Computed values

Within LAK on r²SCAN geometries, an In atom (bonded to 6 O at 2.11 to 2.43 Å) in indium zinc oxide (amorphous, 2 In per 1 Zn) (defect-free, quenched sample 4) (remark: such values missed their lab check, which had only other elements; a learned potential made the glass) is found to have a quadrupole coupling C_Q of ¹¹⁵In of 210 MHz.
diffusion of the interstitial B along the coincidence interface of Al3Sc(111) with O-terminated α-quartz SiO2(0001) (matched at 3:4 surface cells, rotated by 30°, SiO2 strained by 1.7% and 1.7%) was studied in DFT (PBEsol) (remark: the same calculation in r2SCAN missed its lab check; an idealized interface; some host atoms leave their sites in the lowest form; may depend on the cell's width; depends on the coverage, as the displaced atoms near their own image; a lower structure may exist), where its migration barrier (along [10-1]) equals 1.68 eV, its migration barrier (along [-12-1]) equals 1.68 eV, its migration barrier in the easiest direction minus the bulk's equals 0.04 eV and its migration barrier in the easiest direction minus the bulk's, plus the segregation energy equals -1.79 eV.
the reaction Ni(tmeda)(CH3)Cl* → Ni(tmeda)Cl* + CH3* on Ni(111) (tmeda: tetramethylethylenediamine) was studied in optB88-vdW//rev-vdW-DF2 (remark: this method puts whole depositions too far uphill), where its reaction energy (each species adsorbed separately) equals -0.94 eV.
Rh(CH$_{2}$CHCH$_{2}$)(CO)$_{2}$* → Rh(CO)$_{2}$* + CH$_{2}$CHCH$_{2}$* on CH$_{3}$-precovered (5.9 nm⁻²) Al/Rh-terminated RhAl(110) (1.01 nm² cell) was studied in harmonic transition-state theory on r²SCAN+rVV10//rev-vdW-DF2 (remark: the same calculation in rev-vdW-DF2 missed its lab check on clean surfaces' barriers; the barrier may be too high, as the path starts above the reactants' lowest state; the layer rearranges into a higher form than its reference, and a lower one may exist; the saddle is mainly another motion than the bond's breaking; may be too fast, as any rise to the separated fragments isn't counted), where its log10 of the forward rate constant in s⁻¹ (200 °C) equals -7.3, its log10 of the forward rate constant in s⁻¹ (300 °C) equals -3.7, its log10 of the forward rate constant in s⁻¹ (400 °C) equals -1.2 and its log10 of the reaction probability per collision from the gas (300 °C, if the layer doesn't block it) equals -0.8.